Q: What does B3LYP-D4/C-PCM with no outer waters give for aqueous [Al(OH)3(H2O)2] (trigonal bipyramidal, singlet)?
A: The O-H bond length of the most positive H is 0.972 Å, the zero-point energy is 235.2 kJ/mol and the coordination number of Al is 5.

Task: estimate the DFT-r2SCAN result for an O atom (bonded to 1 In, 1 Ga and 1 Zn at 1.80 to 2.15 Å) in a-InGaZnO₄ obtained at a quenching rate of 270 K ps⁻¹ (defect-free, quenched sample 3) (remark: such values missed their lab check; a learned potential made the glass).
Answer: quadrupole coupling C_Q of ¹⁷O 5.58 MHz and field-gradient asymmetry η 0.33

Q: What does harmonic transition-state theory on optB88-vdW//rev-vdW-DF2 give for the reaction CCHCHC* → CHCHC* + C* on Ru(10-11) (remark: the same calculation in rev-vdW-DF2 missed its lab check on barriers)?
A: The log10 of the forward rate constant in s⁻¹ (200 °C) is -1.3, the log10 of the forward rate constant in s⁻¹ (300 °C) is 1.2, the log10 of the forward rate constant in s⁻¹ (400 °C) is 3.0 and the log10 of the backward rate constant in s⁻¹ (300 °C, per site at unit coverages) is -0.4.

Task: estimate the r2SCAN+rVV10 result for clean monoclinic HfO₂(1̄11) substrate after N₂O adsorption (coverage 0.76 per nm², intact).
Answer: net Bader charge on the adsorbate 0.00 e and vacuum level shift on adsorption -0.24 eV

Q: What does optB88-vdW//r2SCAN+rVV10 give for the reaction HfCl4 → HfCl3* + Cl* (opening one of the surface's Si-O bonds) on a-SiO₂ with a Si-CH₃ coverage of 4.1 nm⁻² (1.45 nm² cell) (remark: r2SCAN+rVV10 missed its lab check on barriers; an unconfirmed saddle; may include the release of crowding strain; one patch of a glass that a learned potential made; the slab may have a lower form)?
A: The activation barrier (from the adsorbed state) is 1.84 eV and the transition-state energy (relative to the separated reactants) is 0.85 eV.

Q: What does rev-vdW-DF2 give for Ir–CH₂CHCCH₂ bond cleavage in adsorbed Ir(CH₂CHCCH₂), giving Ir* + CH₂CHCCH₂*, on Ir(211) (remark: the saddle is mainly another motion than the bond's breaking)?
A: The Ir-C distance in the transition state (breaking bond) is 2.92 Å, the magnitude of the transition state's imaginary frequency (rigid slab) is 126 cm-1, the net Bader charge on the adsorbate in the transition state is -0.26 e and the zero-point correction to the forward barrier is -0.04 eV.

Task: estimate the DFT (LDA) result for SrTiO₃ (perovskite, 8 f.u. cell, 4 Zr in place of Ti) (one quasi-random cell, stress-free, space group Cc, pseudocubic axes a ≤ b ≤ c, single domain at 0 K and fixed strain) (remark: the same calculation in r2SCAN+rVV10 missed its lab check; the cell is polar, so this may be a frozen ferroelectric's response; omits the quantum motion that keeps real SrTiO3 non-polar).
Answer: mean static permittivity 64.8, static permittivity along a 76.5, static permittivity along b 58.9 and static permittivity along c 58.9

Q: What does HSE06 on r2SCAN+rVV10 geometries give for lutetium-doped Hf₀.₅Zr₀.₅O₂ in the polar Pca2_1 phase, Lu on 6.25% of cation sites with compensating V_O on 1.56% of O sites (stress-free, one quasi-random Hf15Zr15Lu2O63 cell, uniform polarization reversal through the tetragonal structure) (remark: not checked against measurements)?
A: The switching barrier is 44.3 meV per formula unit.

Q: What does B2GP-PLYP-D3(BJ)//ωB97X-D3(BJ) give for the gas-phase ion-pair dissociation e⁻ + CF₃OCH₃ → CH₃OCF₂⁺ + F⁻ + e⁻ (parent molecule: methyl trifluoromethyl ether) (remark: not checked against measurements)?
A: The thermochemical threshold energy at 0 K is 9.19 eV.

Task: estimate the DFT (LDA) result for the P42/nmc tetragonal modification of Hf₀.₅Zr₀.₅O₂ (clamped to the polar phase's (001) plane at -1% biaxial strain, in its own lowest orientation, one quasi-random Hf16Zr16O64 cell) (remark: the same calculation in r2SCAN+rVV10 missed its lab check).
Answer: mean static permittivity (at fixed strain) 43.8, static permittivity normal to the film (at fixed strain, with its fourfold axis in the film's plane) 59.3, lowest principal static permittivity (at fixed strain) 18.9, middle principal static permittivity (at fixed strain) 53.2 and highest principal static permittivity (at fixed strain) 59.3

Task: estimate the optB88-vdW//rev-vdW-DF2 result for the reaction Ta(N(CH3)2)2(NH)* + H* → Ta(N(CH3)2)(NH)* + HN(CH3)2* on N-terminated ε-TaN(10-11) (remark: the same calculation in rev-vdW-DF2 missed its lab check; the saddle is only one stage's, and another may be higher; DFT didn't follow the whole path).
Answer: activation barrier from the separately adsorbed reactants 2.47 eV

Task: estimate the DFT-r2SCAN result for a single interstitial Mg atom in a-AlN (charge +2, mean over cells' lowest sites) (remark: this method missed its lab check; a learned potential made the glass).
Answer: distance from Mg to its nearest atom 2.00 Å

Task: estimate the harmonic transition-state theory on r2SCAN+rVV10//rev-vdW-DF2 result for the reaction hfac* + HCOOH* → Hhfac* + HCOO* on Rh(111) (Hhfac: hexafluoroacetylacetone (enol), hfac: hexafluoroacetylacetonate) (remark: the same calculation in rev-vdW-DF2 missed its lab check on barriers; a lower minimum lies just before the saddle; the slab's lower magnetic state isn't used).
Answer: log10 of the forward rate constant in s⁻¹ (200 °C, per site at unit coverages) 13.0, log10 of the forward rate constant in s⁻¹ (300 °C, per site at unit coverages) 13.1 and log10 of the forward rate constant in s⁻¹ (400 °C, per site at unit coverages) 13.1

Task: estimate the DFT-HSE06 result for a regular Si atom (as a self-trapping site) near the interface of monoclinic HfO2(001) on amorphous SiO2 (0.6 Å into the amorphous SiO2 from interface 1, at a site bonded to 4 O) (remark: one site in one model; a metastable level; the carrier is trapped on other atoms nearby; this method missed its lab check; includes rebonding).
Answer: vertical level above valence band of monoclinic HfO2 (charge +2 to +1) 5.56 eV, relaxation energy after the vertical transition (charge +2 to +1) 4.24 eV and mass-weighted displacement ΔQ between the charge states (+2/+1) 4.4 amu^½ Å

Task: estimate the r2SCAN-D4//ωB97X-D3(BJ) result for gaseous Mo(CO)(N2) (name: carbonyl(dinitrogen)molybdenum) (remark: a ground state's spin is unsure).
Answer: vertical ionization energy 6.94 eV

Task: estimate the r2SCAN+rVV10//rev-vdW-DF2 result for the reaction SiH3Cl* → SiH3* + Cl* on Si/Ti-terminated C54-TiSi2(131) (axes a < b < c) (remark: not checked against measurements).
Answer: reaction energy (each species adsorbed separately) -1.25 eV

Q: What does transition-state theory on ωB97M-V//r2SCAN+rVV10 (no better than guessing on published processes) give for the initial uptake of MoO2Cl2 after the inhibitor butylphosphonic acid (100 Pa; a full layer wherever it stays) on OH-terminated amorphous MoO₃ (4.1 groups/nm², a model for natively oxidized Mo) relative to OH-terminated amorphous HfO₂ (6.7 groups/nm²) (precursor at 10 Pa) (remark: r2SCAN+rVV10 missed its lab check on sticking probabilities; first steps on ideal surfaces, not a film's selectivity; one patch of a glass that a learned potential made; this approach missed its lab check on selectivity; uptake on HfO2 is rough; uptake on oxidised Mo is rough)?
A: The log10 of the uptake rate on oxidised Mo over that on HfO2 (250 °C) is 1.0, the log10 of the uptake rate on oxidised Mo over that on HfO2 (400 °C) is 0.7 and the log10 of the uptake rate on oxidised Mo over that on HfO2 (550 °C) is 0.5.

Q: What does transition-state theory on r2SCAN+rVV10 give for the reaction Si-CH3 + HCl → Si-Cl + CH4 of one molecule with one Si-CH3 bond in porous carbon-doped oxide (SiCOH) with a methyl-to-silicon ratio of 2:3 (Si₂₇C₁₈O₄₅H₅₄ supercell) (at one 1.83 Å bond picked as typical, with the attacked Si bonded to 3 O and 1 C, and the leaving C to 3 H and 1 Si at angles of 110°, 111° and 111° to the bond) (remark: not checked against measurements; the glass is a bond-switching model; may be several orders of magnitude too high; no tunnelling or back reaction)?
A: The log10 of the rate constant in s⁻¹ (once the molecule is beside the bond, 25 °C) is -22.0 and the log10 of the rate per bond in s⁻¹ (in equilibrium with the gas at 1 bar, 25 °C) is -22.7.

Task: estimate the r2SCAN+rVV10 result for Ru(EtCp)2 adsorbed on TiN(111), with a full layer of O in the places of the next N, and H on one O in three (coverage 0.62 per nm², intact) (remark: an idealized termination).
Answer: net Bader charge on the adsorbate 0.05 e and work function change on adsorption -0.10 eV

Q: What does PBEsol on HSE06 geometries give for Ti at an interstitial site in diamond cubic Si in Fd3̄m, no. 227 (charge +1, spin 3/2, about Td symmetry, nucleus: Ti with 10 Si at 2.47 to 2.77 Å, part of the defect and with the most spin)?
A: The net spin on the atom (in its Voronoi cell) is 1.092 electrons.

Task: estimate the DFT-r2SCAN result for w-GaN:Gd with Gd at 16.7% of cation sites (stress-free, one quasi-random Ga40Gd8N48 cell) (remark: not checked against measurements).
Answer: lattice constant a 3.298 Å and lattice constant c 5.280 Å

Q: What does PBEsol on r2SCAN geometries give for Ta at an interstitial site in WSi₂ in I4/mmm, no. 139 (remark: not checked against measurements; may not be converged with the cell's size; it pushes an atom of W off its site)?
A: The solution energy (against bulk Ta) is 8.02 eV.

Task: estimate the B2GP-PLYP-D3(BJ)//ωB97X-D3(BJ) result for the gas-phase EI fragmentation pathway GeCl₂(NH₂) + e⁻ → [GeCl₂]⁺ + NH₂ + 2e⁻ (remark: not checked against measurements).
Answer: thermochemical threshold energy at 0 K 11.71 eV

Task: estimate the DFT-r2SCAN result for the Σ37 (743)[-111] symmetric tilt grain boundary in bcc Mo.
Answer: shortest Mo-Mo distance 2.51 Å